Ti8CN3 in C2/m / r2SCAN / logarithmic volume derivative of the magnetic moment: 0.91 / bulk modulus −V(∂P/∂V): 174 GPa
monoclinic V2KBr6 in C2/m, no. 12 / r2SCAN+U+rVV10 / logarithmic volume derivative of the magnetic moment: 0.03 / bulk modulus −V(∂P/∂V): 17.0 GPa
monoclinic Cr2La2C3 in C2/m, no. 12 / r2SCAN / logarithmic volume derivative of the magnetic moment: 4.84 / bulk modulus −V(∂P/∂V): 122 GPa
tetragonal Fe2TbGe2 in I4/mmm, no. 139 / r2SCAN (remark: 4f moments left out) / logarithmic volume derivative of the magnetic moment: 0.63 / bulk modulus −V(∂P/∂V): 114 GPa